GeSi6C [R3m] was studied in DFT-PBEsol, where its frequency of the lowest Γ-point optical mode (negative values denote imaginary frequencies) equals 82.72 cm^-1. Ag2GeS3 [#9] (biaxial ε∥ = -0.5%, (010) plane) was studied in PET-OMAD-S (machine-learned potential), where its frequency of the lowest Γ-point optical mode (negative values denote imaginary frequencies) equals 24.46 cm^-1. Within DFT-PBEsol, tetragonal CdCu2GeSe4 (biaxial ε∥ = -1.2%, (001) plane) is found to have a frequency of the lowest Γ-point optical mode (negative values denote imaginary frequencies) of 44.04 cm^-1. Within r2SCAN+rVV10, HfTi2S2Se4 [P3m1] (on the lattice of HfSn2S2Se4) is found to have a frequency of the lowest Γ-point optical mode (negative values denote imaginary frequencies) of 13.75 cm^-1.